With vdW-DF2, we obtain for Hf(NMe2)4 adsorbed on bare TiN(111), ending in Ti (molecularly adsorbed at 0.68 per nm²) (remark: at best metastable, as a reacted form is lower in r2SCAN+rVV10) a length of the shortest adsorbate-to-surface N-Ti bond of 2.35 Å. With transition-state theory on optB88-vdW//r²SCAN+rVV10, we obtain for the reaction O-H* + MoO2Cl2 → O-MoO2Cl* + HCl on hydroxylated m-ZrO2(-111), bridging OH coverage 4.5 nm⁻² (lateral cell area 1.33 nm², under 10 Pa of gas) (remark: not checked against measurements) an activation energy from the local Arrhenius slope for gaseous product desorption at 250 °C of 0.59 eV and a 250 °C desorption rate constant of the gaseous product, as log10(k/s⁻¹) of 9.7. With harmonic transition-state theory on RPBE//rev-vdW-DF2, we obtain for AlCl2* → AlCl* + Cl* on W(110) a log10 of the reverse rate coefficient in s⁻¹ per surface site at 300 °C, for unit coverages of the reacting species of 5.7. Calculations on the aqueous cleavage of the Si-O bond of Si(CH3)2-O in the ring Si(CH3)2O(SiH2O)2 (a cluster model of a low-k organosilicate) by OH⁻ (3 additional explicit water molecules, 1 M etchant, associative mechanism) with LC-ωPBE-D3(BJ)/SMD//B3LYP-D4 (remark: this method missed its lab check) yield a Gibbs free energy of association of the separated reactants into the reactant complex at 25 °C of 37.3 kJ mol⁻¹, a Gibbs energy of activation Δ‡G for TS1 measured from the isolated reactants (formation of the Si-O bond, 25 °C) of 66.0 kJ mol⁻¹, a Gibbs free energy change for forming the intermediate adduct from the separated reactants at 25 °C of 49.0 kJ mol⁻¹, a G(TS2) − G(separated reactants) for the Si–O bond-breaking step at 25 °C of 54.0 kJ mol⁻¹ and a Gibbs free energy of the product complex relative to the separated reactants at 25 °C of -15.8 kJ mol⁻¹.